DFT-HSE06 gives MgK2Si2N4 (space group C222) a formation enthalpy of -0.76 eV per atom.